r2SCAN with HSE06 band edges predicts that substitutional Cr on the Si site (Cr_Si) in zircon-type ZrSiO4 (using elemental reference phases for the atomic chemical potentials) (remark: not checked against measurements) has a formation energy for EF in the middle of the band gap of 3.56 eV and a favoured charge state with the Fermi energy at the middle of the band gap of 0.00 e.
PBEsol on r2SCAN geometries predicts that Co migration by the vacancy mechanism in Ni2Si (Pnma) (on Ni's site, paired with a vacancy of Ni, axes b < a < c) has a m_Co at the TS of 0 Bohr magnetons.
rev-vdW-DF2 gives the band of the antisymmetric C-H stretch of CH3 bonded to N (mixed with the C-H stretch of CH3 bonded to Si; the lower in wavenumber of 2 such; 2 modes per cell) at the reacting site after the step SiMe3(NMe2) → SiMe3* + NMe2* on Ga2O3(010) (β phase, clean surface) (1.4 nm² surface cell) (remark: such values missed their lab check in r2SCAN+rVV10; the product may have lower forms) an intensity-weighted average harmonic wavenumber of 2987 cm-1.
r2SCAN ΔSCF on r2SCAN+rVV10 geometries gives an N atom (in C7H13N2Zr; bonded to 2 C and Zr) of the adsorbed product of the step O-Zr(C5H5)(NMe2)2* + NH3 → O-Zr(C5H5)(NH2)(NMe2)* + HNMe2 (earlier: ZrCp(NMe2)3 binds at O-H and loses NMe2 as HNMe2) on low-cristobalite SiO2 (101) facet terminated by single silanols at 4.9/nm² (at a coverage of 0.61/nm²) (remark: not checked against measurements; the product may have lower forms) a N 1s chemical shift relative to N bonded to 2 C and Zr in gaseous cyclopentadienyltris(dimethylamido)zirconium, averaged over 3 such atoms of 0.68 eV, an initial-state part of the N 1s shift (relative to N bonded to 2 C and Zr in gaseous ZrCp(NMe2)3, a mean over 3 such atoms) of 1.19 eV and a final-state (screening) part of the N 1s shift (relative to N bonded to 2 C and Zr in gaseous ZrCp(NMe2)3, a mean over 3 such atoms) of -0.51 eV.
r2SCAN-D4/SMD//B3LYP-D4 gives Si–N bond hydrolysis of the Si₃N₄ cluster model Si(NHSiH3)2F–NHSiH3 in water, assisted by CH₃COOH (1 M etchant, 3 more waters treated explicitly, associative channel) (remark: this method missed its lab check) a G_rel of the reactant complex (RC) at 25 °C, with the infinitely separated reactants set to zero of 19.7 kJ/mol, a free energy of the Si–O bond-forming transition state TS1 relative to the isolated reactants at 25 °C of 39.2 kJ/mol, a Gibbs energy change from the separated reactants to the first intermediate (adduct) at 25 °C of 28.7 kJ/mol, a TS2 free energy referenced to the free reactants (H-transfer step, T = 25 °C) of 29.3 kJ/mol, a ΔG of the second intermediate vs. separated reactants (adduct, 25 °C) of 20.7 kJ/mol and a ΔG(separated reactants → adduct IM3) at 25 °C of 6.9 kJ/mol.
RPBE//rev-vdW-DF2 predicts that the reaction PH* → H* + P* on Al/Ru-terminated RuAl(110) has an ETS − EIS, with the adsorbed reactant as initial state of 0.37 eV.
ωB97X-D3(BJ) predicts that the product-side complex in the gas-phase protolytic ligand exchange Ni(CH2CHCH2)2 + HBr → Ni(CH2CHCH2)Br + CH3CHCH2 (spin singlet) has a r(Ni–C) of the scissile bond of 2.11 angstrom, a Mayer bond index of the Ni-C bond that the reaction cleaves of 0.91, a r(H–Br) of the scissile bond of 3.69 angstrom, a Mayer bond index of the H-Br bond that the reaction cleaves of 0.00, a Ni-Br bond distance (bond that forms during the reaction) of 2.31 angstrom and a Mayer bond order for the nickel–bromine bond established in the course of the reaction of 0.79.
HSE06 (relaxed in HSE06) gives fluorine substituting for oxygen in amorphous indium zinc oxide with In:Zn = 1:3 (O site, first-shell Zn at 1.96, 1.96, 2.00 and 2.05 Å in the undefected cell) (remark: a learned potential made the glass; not checked against measurements; one site in one model) a Fermi level, counted upwards from the conduction band minimum, at which the ion takes two electrons and parts into a neutral O vacancy and a distant ion (charge +1) of 1.00 eV.
HSE06 ΔSCF on r2SCAN+rVV10 geometries gives an N atom (in C11H22HfN3; bonded to 2 C and Hf) of reacted HfCp(NMe2)3 (split into C11H22HfN3 (on N and Si) and H (on N)) on bare (0001) face of beta-Si3N4 (at a coverage of 0.67/nm²) (remark: not checked against measurements; the surface is metastable, as it has a lower form; other products may be lower) a core-level N 1s binding-energy shift relative to N bonded to 2 C and Hf in gaseous HfCp(NMe2)3, a mean over 3 such atoms of 1.06 eV.
ωB97M-V//r2SCAN+rVV10 gives N/α-Al2O3(1-102) (bare surface) (surface coverage 0.82 /nm²) (remark: not checked against measurements) an energy of adsorption, negative when adsorption is favorable of -0.78 eV and a ΔE_ads relative to ½ N2(g) of 4.23 eV.
r2SCAN+rVV10 predicts that Cs adatom on a free-standing 1H-WSe2 monolayer with two neighbouring V_Se2 column vacancies, top and bottom Se missing in each (as-landed position, N_sheet = 77 with PBC) has a HOMO energy referenced to vacuum at the atom-bearing face of -4.20 eV and a lowest unoccupied level relative to vacuum on the atom side of -3.73 eV.
PBEsol + harmonic transition-state theory on rescaled r2SCAN geometries and vibrations gives interstitial He (He_i) diffusion in AlTi (P4/mmm) (fastest direction: [001]) (remark: not checked against measurements; run without spin, though r2SCAN would give the crystal moments; most of the impurity would be trapped at vacancies, so a measured diffusivity would be lower) a log10 diffusivity (m²/s, T = 100 °C) of -9.6, a log10 diffusivity (m²/s, T = 400 °C) of -8.2, a log10 diffusivity (m²/s, T = 800 °C) of -7.6, a diffusion activation energy Q (from the slope of the Arrhenius plot at 400 °C) of 0.23 eV and a log₁₀[D₀/(m² s⁻¹)] at 400 °C of -6.5.
rev-vdW-DF2 predicts that MoBr4 adsorbed on Br-precovered (7.4 nm⁻²) Si-terminated Mo3Si(110) (supercell area of 1.35 nm²) has a Bader charge on the adsorbate (net) of 0.04 e, an adsorbate-induced work function change of -0.13 eV and a largest harmonic frequency of the adsorbed species of 312 cm-1.
RPBE gives a near-interface As dangling bond back-bonded to one Al, one Ga and one In in Al₂O₃/As-terminated In₀.₅Ga₀.₅As(001) (1.0 Å into the In0.5Ga0.5As from interface 2, the lower As-terminated (001) face of In0.5Ga0.5As against Al2O3, total charge 0, reaction: As-H + HCl → As-Cl + H2) (remark: one path at one site in one model; an end point may not be fully relaxed; the path dips below its end; not checked against measurements) an EFS − EIS of -0.75 eV.
DFT-r2SCAN predicts that substitutional Mg on the In site adjacent to a P-on-In antisite defect (Mg_In–P_In) in InP (charge 0, C1 symmetry, local vibrational mode: the 12th highest of 12 found about its light atoms, in a phonon gap) (remark: its lab check passed, but had no case like this; further local modes may be missing) has a harmonic frequency ω of 187 cm-1.
ωB97M-V/SMD//B3LYP-D4 gives the aqueous oxidation of the Si-Si bond of SiH-Si under the dimer of a nine-atom cage cut from Si(100) and capped with H (a cluster model of silicon) by peracetic acid (3 further explicit waters, etchant at 1 mol/L, an alternative to the lowest path found, one-step oxidation) (remark: this method missed its lab check) a largest free energy barrier at 25 °C measured from the reactants or any preceding minimum of 112.8 kJ/mol.
rev-vdW-DF2 gives the process Hf(NH3)F4(a) → Hf(NH2)(HF)F3(a) at the Hf/N-terminated HfN(100) surface a N-H separation at the saddle point for the dissociating bond of 3.06 angstrom, a F–H distance in the transition state, forming bond of 0.94 angstrom, an imaginary frequency of the transition state (magnitude, rigid slab) of 163 cm-1, a q_Bader(ads) at the TS of -0.66 e and a zero-point energy correction to the forward activation energy of -0.10 eV.
LAK on r2SCAN geometries gives an O atom (bonded to 3 Zn; 3.11 Å from the defect) at an O vacancy holding one H (charge -1; as H on metal; the missing O was bonded to 2 Ga and 1 Zn; nearest metals Ga at 1.7 Å, Zn at 1.9 Å, Ga at 2.5 Å, Zn at 3.2 Å and Ga at 3.3 Å) in amorphous indium gallium zinc oxide with an atomic ratio of In:Ga:Zn = 1:3:6 (remark: such values missed their lab check; a learned potential made the glass; it may ionize in a larger cell; metals trap two of the electrons, and in HSE06 such forms are almost never as stable as charge +1) a C_Q (e²qQ/h) of ¹⁷O of 4.33 MHz.
r2SCAN on r2SCAN+rVV10 geometries gives an O atom (in HO2; bonded to O, and to S of the surface) of reacted O3 (split into HO2 (with H from the slab, on S) and HOS (with SH from the slab, on Zn)) on zinc-blende ZnS(110) at one H2S per top Zn, of which 1/3 have split into SH and H (at a coverage of 0.82/nm²) (remark: the surface is metastable, as it has a lower form; other products may be lower; less sure, as electrons probably drifted into a level that the hole pulls down) a q_Bader(O) with the core hole (hole charge included) of -0.39 e and a gain in QTAIM electron population of the adsorbate due to the core hole (exaggerates the charge transfer) of 0.47.
DFT-r2SCAN gives an O atom (bonded to 2 In and 1 Ga; 2.88 Å from the defect) at an O vacancy holding one H (charge +1; as H on metal; the missing O was bonded to 3 In; nearest metals In at 2.0 Å, In at 2.1 Å, In at 2.3 Å, Zn at 2.8 Å and Ga at 3.3 Å) in amorphous indium gallium zinc oxide with an atomic ratio of In:Ga:Zn = 3:1:1 (remark: not checked against measurements; a learned potential made the glass; includes a lasting rearrangement of the glass; without the cell's charged background, about 0.2 eV higher per unit of positive charge; with the core hole its sign may differ) an initial-state chemical shift of the O 1s binding energy from its mean in the defect-free film of 0.13 eV and a defect-induced initial-state shift in the O 1s binding energy of the same atom of -0.06 eV.
r2SCAN+rVV10 predicts that the reaction Zn-O + CH3OH → Zn-OCH3 + H-O of one molecule with one Zn-O bond in Zn2SiO4 (amorphous) (at one 2.05 Å bond picked for a low transition state and for a low product, with the attacked Zn bonded to 4 O, and the leaving O to 1 Si and 2 Zn at angles of 121° and 122° to the bond, at the transition state) (remark: a learned potential made the glass; other bonds change too) has a net Bader charge of the zinc atom under attack of 1.37 e, a Bader charge q(O) of the leaving atom of -1.47 e, a Bader charge on the O atom of the molecule of -1.23 e and an atoms-in-molecules (AIM) net charge of the transferred hydrogen of 0.66 e.
RPBE//rev-vdW-DF2 gives N2H4 adsorbed on Mo(321) precovered with 6.3 Br per nm² (1.11 nm² cell) (remark: the same calculation in rev-vdW-DF2 missed its lab check on clean surfaces) an Ead (negative = bound) of -0.48 eV and a ΔE_ads relative to the clean surface (positive = weaker adsorption) of 0.66 eV.
r2SCAN+rVV10 predicts that a single gallium atom on the (111) face of gold (remark: this method missed its lab check on metal adatoms) has an adatom adsorption energy, E_ads = E(slab+atom) − E(slab) − E(atom) of -3.037 eV.
HISS predicts that O_i near the a-Al2O3/a-InGa3Zn2O8 interface (interface 1, depth 2.4 Å into a-Al2O3, CN(Al) = 3 and CN(O) = 1 for charge 0, CN(Al) = 4 for charge -2) (remark: one site in one model; the same calculation in HSE06 missed its lab check) has a defect level (0/-2) above EV of a-InGa3Zn2O8 of 2.96 eV.
HISS gives an O vacancy in the near-interface region of amorphous SiO2 on a single MoS2 layer (distance to interface 2 = 3.5 Å, in a-SiO2, Si coordination number 2) (remark: one site in one model; includes a wider rearrangement of the stack; not converged with the cell's size; the same calculation in HSE06 missed its lab check) a defect effective U parameter centered on charge state +1 of -0.84 eV.
DFT-HSE06 gives Rh on In's site in bixbyite In2O3 (Ia-3) (charge +2, spin 1, on the In site with 6 O at a mean 2.18 Å, about Ci symmetry, nucleus: In with 6 O at 2.10 to 2.45 Å, 3.39 Å from the atom with the most spin, mean of 2 alike) a ¹¹⁵In nuclear quadrupole coupling constant of 248 MHz, an electric field gradient asymmetry parameter of 0.57, a local spin population from Voronoi analysis of 0.005 electrons, a Np↑ − Np↓ in the atom's PAW sphere of 0.003 electrons and a d contribution to the site's PAW-sphere spin magnetisation of 0.003 electrons.
PBEsol on HSE06 geometries gives a technetium dopant on a gallium site in zinc-blende GaP (F-43m, no. 216) (charge -1, spin 1/2, about C3v symmetry, nucleus: Tc with 4 P at 2.29 to 2.33 Å, part of the defect and with the most spin) a local spin population from Voronoi analysis of 0.419 electrons.
a mean-field microkinetic model on RPBE//rev-vdW-DF2 (worse than guessing on published processes) predicts that thermal atomic layer deposition of Ru on Ru(10-15) from Ru(dmbd)(CO)3 and O2, with the metal precursor dosed first (doses: 10 Pa for 2 s then 100 Pa for 10 s, with 5 s purges, dmbd: 2,3-dimethylbutadiene) (remark: this model missed its lab check; every site acts as a step edge in the model; the precursor already loosens a ligand as it lands; the model has no sink for the precursor's carbon, so any that stays limits growth; saturation is unsure, as dense layers rebuild the surface; etching; that may be false, as this functional puts deposition too far uphill; the outcome rests on a by-product's vapour pressure, which is very unsure; etching may be this functional's error) has a net Ru GPC at 400 °C of -22000 atoms/nm².
binary-encounter-Bethe (BEB) theory on G0W0 levels//ωB97X-D3(BJ) predicts that gaseous GaMe(iBu) (name: isobutyl(methyl)gallium) (remark: this method missed its lab check) has a total electron ionization (EI) cross-section maximum of 19.0 Å².
r2SCAN on r2SCAN+rVV10 geometries gives a surface Si atom (bonded to 3 Si, and to W of the adsorbate; 0.2 Å below the adsorbate-free surface's top heavy atom; one of 2 alike) beside reacted WCl5 (split into Cl3W (on Si) and 2 × Cl (on Si)) on clean Si(100)-p(2×2) with buckled dimers (at a coverage of 0.85/nm²) (remark: other products may be lower) a Si Bader charge (ground state) of -0.04 e and a q_Bader(Si) with the core hole (hole charge included) of -1.14 e.
ωB97M-V//ωB97X-D3(BJ) predicts that the reactant complex (RC) for the ligand-exchange reaction SiH3OCH3 + BH3 → SiH4 + BH2OCH3 in the gas phase (spin singlet) (remark: not checked against measurements) has an enthalpy change from the free reactants at 298 K of -70.3 kJ/mol.
DFT-r2SCAN gives a freestanding 0.21-nm-thick (01-12)-oriented thin film of Al3Pt2 (P-3m1) (number of atomic layers N = 3) an electronic density of states at the Fermi energy, N(EF) of 0.350 states/(eV atom).